Computed values

| Compound | Symmetry | Theory | V/N [Å3/atom] |
|---|---|---|---|
| NbSc2LaS6 | P-1 | r2SCAN+rVV10 | 23 |
| InSe | P63/m | r2SCAN+rVV10 | 37 |